Simulation summary

Q: What does rVV10 give for Sn incorporated on the Se sublattice (site 4 of 4) in hexagonal niobium(IV) selenide (NbSe₂) (space group P-6m2, hexagonal) (1-in-24 replacement)?
A: The ΔE_sub is 1.67 eV.

Q: What does DFT (PBEsol) give for Y4PtIn3 (space group P4/mmm)?
A: The frequency of the lowest Γ-point optical mode (negative values denote imaginary frequencies) is 46.49 1/cm.

Q: What does DFT (PBEsol) give for Ir incorporated on the Ru sublattice in WC-type ruthenium monoboride (1-in-18 replacement)?
A: The density of states within about 0.4 eV of the Fermi energy is 0.295 states/eV per atom.

Task: estimate the rVV10 result for Sb substituting for S (next to 3 Ta) in HfTaS2Te2 (space group P3m1) (1 in 8).
Answer: density of states within about 0.4 eV of the Fermi energy 0.450 states/eV per atom